Calculated properties

We ran GW (G0W0 from HSE06) on BaMoSe4 (I41/a) and found that its calculated band gap E_g is 1.87 eV. We ran r2SCAN on MoP (P-6m2) (+2% isotropic strain within the (11-20) plane) and found that its perpendicular strain ε_⊥ along the (11-20) normal is -1.383 %.